Calculations on Ga on Si's site next to a vacancy of C in 4H-SiC (P63mc) (4H polytype, charge 0, spin 1/2, on the hexagonal site of Si and the quasi-cubic site of C, about Cs symmetry, nucleus: Si with 4 C at 1.88 to 1.91 Å, 3.05 Å from the atom with the most spin) with DFT-HSE06 (remark: the isotropic part lacks core polarization) yield an isotropic ²⁹Si hyperfine coupling a of -21.5 MHz and an axial ²⁹Si hyperfine coupling b (A∥ = a + 2b) of -2.47 MHz.
Calculations on the reaction N2H4* → 2 NH2* on Ru(10-15) precovered with 1.2 dmbd per nm² (1.69 nm² cell, dmbd: 2,3-dimethylbutadiene) with RPBE//rev-vdW-DF2 (remark: not checked against measurements) yield a reaction energy (each species adsorbed separately) of -2.62 eV.
Calculations on a surface Al atom (bonded to F and 2 N, and to F of the adsorbate; 1.8 Å below the adsorbate-free surface's top heavy atom) beside reacted CF2 (split into C (on Al and N) and 2 × F (on Al)) on AlN(0001) with 3/4 ML of F (1 ML = one per top-layer Al atom) (adsorbed at a surface density of 1.00 × 10¹⁴ per cm²) with PBEsol ΔSCF on r2SCAN+rVV10 geometries (remark: its lab check passed, but had no case like this; the slab has an unscreened polarization field; the slab's own field lowers the top's lines by roughly 0.55 eV against the substrate's; other products may be lower) yield a core-level Al 2p3/2 binding-energy shift (relative to the substrate's own line) of 0.71 eV.
With r2SCAN+rVV10, we obtain for a parallel bilayer of GaSe-type InS on SnSe2 with its upper layer shifted 7/12 of the cell's long diagonal from AbC CaaC stacking (bottom-to-top lettering, capital letters mark anions, one common strained lattice for all layers, AbC AbbA registry at 1/3) (remark: not checked against measurements) an energy relative to AbC AbbA stacking of 9.28 meV per unit cell, an interlayer spacing between the facing atomic planes of 3.173 Å and an electrostatic potential step (vacuum above minus below) of 0.7 mV.
Calculations on C on O's site next to Si on Hf's site in monoclinic HfO2 (P21/c) (on the O site with 4 Hf neighbours at a mean 2.20 Å, net spin 0 μB at charge +2 and 1 μB at charge +1, in a metastable form at charge +2) with r2SCAN + one-dimensional multiphonon theory with HSE06 coupling (remark: it has rearranged away from the named sites; one charge is never the lowest (negative U); other routes probably dominate; depends on where the coupling is taken; such values missed their lab check badly, and real capture can be far faster) yield a direct multiphonon capture cross-section at 300 K (electron capture at charge +2) of 1.7e-21 cm².
With LAK on r2SCAN geometries, we obtain for an O atom (bonded to 1 In, 1 Ga and 1 Zn; to 2 In, 1 Ga and 1 Zn without the defect; 3.77 Å from the defect) at interstitial H (charge -1; as a hydroxyl; nearest metals In at 2.4 Å, In at 2.7 Å, In at 2.7 Å, In at 3.0 Å and Ga at 3.2 Å) in amorphous oxide with a metal composition of In:Ga:Zn = 3:1:1 (remark: such values missed their lab check; a learned potential made the glass; the structure isn't a minimum in HSE06; it may ionize in a larger cell; metals trap two of the electrons, and in HSE06 such forms are almost never as stable as charge +1; the sign means little, as η is near 1) a quadrupole coupling C_Q of ¹⁷O of -4.01 MHz.
With r2SCAN ΔSCF on r2SCAN+rVV10 geometries, we obtain for an Al atom (in C4H10AlO; bonded to O and C, and to 2 O of the surface) of the adsorbed product of the step O-H* + AlMe2(OiPr) → O-AlMe(OiPr)* + CH4 on a-Ta2O5 functionalized with OH at 4.7 groups/nm² (adsorbed at a surface density of 0.79 × 10¹⁴ per cm²) (remark: its lab check passed, but had no case like this; one small patch, and a learned potential made the glass; the surface is metastable, as it has a lower form; its calibration, in a metal, may not carry over; the product may have lower forms) a core-level Al 2p3/2 binding energy (from the vacuum level of the adsorbate-free surface, calibrated to one measured line) of 78.21 eV.
With LAK on r2SCAN geometries, we obtain for P-doped InGaZnO4 (R3m, 11.1% of Ga sites substituted, 1.4×10²¹ cm⁻³) (crystal with separate Ga and Zn layers, neutral dopants in a periodic supercell, undoped r2SCAN lattice parameters, C_s site symmetry, without SOC) (remark: the same calculation in HSE06 missed its lab check; another form is close in energy, and other methods may prefer it) an optical effective mass along c (undoped host with as many electrons in rigid bands) of 0.957 m_e and an optical effective mass perpendicular to c (undoped host with as many electrons in rigid bands) of 0.535 m_e.
With LAK on r2SCAN geometries, we obtain for P-4m2 Si3Ge with 7.5×10²⁰ Tl atoms/cm³ occupying 6.25% of the Ge positions (ordered alloy, periodic dopants in charge state q = 0, undoped lattice parameters from r2SCAN, w/o SOC) (remark: the same calculation in HSE06 missed its lab check; the mass is rough, as the band is strongly mixed) an optical effective mass of the holes of 0.373 m_e and a unscreened plasma energy of 1.67 eV.
Calculations on Ga at the P position (Ga_P) in In1 P1 (charge 0, spin 1, about C3v symmetry, nucleus: In with 4 P at 2.56 Å, 4.92 Å from the atom with the most spin, mean of 3 alike) with PBEsol on HSE06 geometries (remark: the ground state is unsure; the isotropic part lacks core polarization) yield an isotropic ¹¹⁵In hyperfine coupling a of -11.2 MHz and an axial ¹¹⁵In hyperfine coupling b (A∥ = a + 2b) of -0.32 MHz.
With PBEsol on r2SCAN geometries, we obtain for the model's 8 Al atoms bonded to six O in the amorphous Al2O3 in a stack of TaN(001)/amorphous Al2O3/TaN(001) (remark: atoms' shifts narrowly missed their lab check; one small model of the interface; the stack has a lower, rebuilt form; the shift's zero is unsure by a few tenths of an eV; the frozen core made Al's shifts 12% off in test molecules) a mean initial-state Al 2p binding-energy shift (relative to the mean line 3 to 5.5 Å from the metal in the amorphous Al2O3) of 0.01 eV, a lowest initial-state Al 2p binding-energy shift (relative to the mean line 3 to 5.5 Å from the metal in the amorphous Al2O3) of -0.31 eV and a highest initial-state Al 2p binding-energy shift (relative to the mean line 3 to 5.5 Å from the metal in the amorphous Al2O3) of 0.37 eV.
With HSE06 on r2SCAN geometries, we obtain for an O atom (bonded to 1 Ga and 3 Zn; 2.88 Å from the defect) at an O vacancy with one H 3.2 Å away (charge -1; as H on metal; the missing O was bonded to 1 In, 1 Ga and 2 Zn; the metals nearest to the vacant site are Ga at 1.5 Å, In at 1.9 Å, Zn at 2.2 Å, In at 3.0 Å and In at 3.6 Å) in amorphous oxide with a metal composition of In:Ga:Zn = 2:1:2 (remark: such values missed their lab check; a learned potential made the glass; metals trap two of the electrons, and in HSE06 such forms are almost never as stable as charge +1) a quadrupole coupling C_Q of ¹⁷O of -2.91 MHz.